Computed values

- CaRh4Sn2Y [P-6m2, hexagonal]: PET-OMat-S (machine-learned potential) shear modulus (Hill average) 36.43 GPa, Young's modulus (Hill average) 95.31 GPa, elastic constant C11 166.3 GPa, elastic constant C12 86.10 GPa, elastic constant C13 49.46 GPa, elastic constant C33 92.86 GPa